the elementary step Si2H6* → SiH3SiH2* + H* on F-covered Mo(110) with 10.7 preadsorbed F atoms per nm² (A = 1.12 nm²) was studied in RPBE//rev-vdW-DF2 (remark: the layer rearranges into a higher form than its reference, and a lower one may exist; the layer has a lower arrangement that the search missed), where its activation energy of the reverse reaction from the separately adsorbed products equals 2.32 eV.

Within rev-vdW-DF2, the surface reaction CCHCHCHCCHCHC_ads → CHCHCHC_ads + CCHCHC_ads on Rh(111) with an O precoverage of 6.0 × 10¹⁴ atoms/cm² (A = 1.01 nm²) (remark: this method missed its lab check on clean surfaces' barriers; the layer rearranges into a higher form than its reference, and a lower one may exist) is found to have an activation energy of the reverse reaction from the separately adsorbed products of 0.75 eV and a coverage-induced shift of the transition-state energy from its clean-surface value, both relative to the gas phase of 1.49 eV.

the reaction of adsorbed H2 with adsorbed O to give adsorbed OH and adsorbed H on Ru(0001) pre-covered with 11.8 O atoms per nm² (A = 1.02 nm²) was studied in optB88-vdW//rev-vdW-DF2 (remark: the same calculation in rev-vdW-DF2 missed its lab check on clean surfaces' barriers), where its activation energy of the reverse reaction from the separately adsorbed products equals 1.50 eV.